TM predicts that the (010) facet of Rb3LaCl6 in C2/m (8.0 Å thick film) (remark: doubtful: it includes the strain energy of another functional's geometry) has a surface formation energy of 0.13 J/m^2.

r²SCAN gives neutral Se_Pb (next to 2 S, 1 Se and 3 Te) in Pb5S2SeTe2 in C2/m (30-atom supercell, referenced to the pure elements) (remark: doubtful) an energy of formation of 2.06 eV.

r2SCAN+rVV10 gives a neutral W vacancy (site 3 of 3) in WSe2 in P-6m2 (36-atom cell) a calculated energy separation between the highest filled and lowest empty states of 0.000 eV.

GGA-PBEsol predicts that the (11-20) surface of GaSiO3 in P-31m (4.7 Å film) (remark: doubtful: the cells may differ in a second way, such as a distortion that only some of them made, so their differences needn't come from the stated change) has an E_vac − E_VBM of 7.13 eV.

HSE12s predicts that the (010) facet of MgTi5N6 in C2/m (8.9 Å thick film) has a calculated bandgap of 0.00 eV.

HSE gives Zn_In in Ag7In in Fm-3m (1-in-4 replacement) a DOS within ~0.4 eV of E_F of 0.211 states/eV per atom.

v2-sregTM predicts that O_C (next to 3 Al and 3 Ti) in Al4Ti3C6 in R-3m (doped with 16.7% oxygen) (remark: doubtful: the average over energy may be far from the value at the Fermi level itself, and can even change the other way) has a DOS within ~0.4 eV of E_F of 0.290 states/eV per atom.

GGA-PBEsol gives the (100) surface of Cu2InSn in Pmmn (4.1 Å film) (remark: doubtful) a DOS within ~0.2 eV of E_F of 0.584 states/eV per atom.

r2SCAN-L gives CSi7 in C2/m a DOS within ~0.2 eV of E_F of 0.394 states/eV per atom.

GGA-PBEsol predicts that In_Ge in Sc4GeN3 in P6_3/mmc (1-in-6 replacement) has a DOS within ~0.4 eV of E_F of 0.196 states/eV per atom.

DFT-LDA gives Sn5TeSe5 in P-1 a DOS within ~0.4 eV of E_F of 0.421 states/eV per atom.

HSE gives Ga_Cd in cesium tetraiodocadmate (Cs2CdI4) in P2_1/m (1-in-4 replacement) a calculated widest DOS gap near the Fermi level E_F of 1.967 eV, a calculated energy separation between the highest filled and lowest empty states of 0.927 eV, a net spin magnetic moment per cell of 1 μB and a largest local spin magnetic moment μ_spin of 0.297 μB.

GGA-PBEsol gives the (001) facet of Y2Ge3 in Immm (4.2 Å thick film) a surface formation energy of 1.82 J/m^2.

PET-OMAD-S (machine-learned potential) gives the (10-10) facet of La3RhAg2In3 in P-62m (19.5 Å thick film) a surface formation energy of 0.80 J/m^2.

GGA-PBEsol gives neutral Eu_i in M-europium orthotantalate (calculated in a cell of 24 atoms) a DOS within ~0.4 eV of E_F of 1.354 states/eV per atom, a spin polarization near the Fermi level of 99.97 %, a net spin magnetic moment per cell of 33 μB and a largest local spin magnetic moment μ_spin of 6.347 μB.

GGA-PBEsol predicts that a neutral Fe-on-Sn antisite in TaMnFeSn in F-43m (32-atom cell) (remark: doubtful: the moment doesn't fit the electron count, so bands are partly filled on this k-mesh) has a net spin magnetic moment per cell of 4.222 μB and a largest local spin magnetic moment μ_spin of 2.813 μB.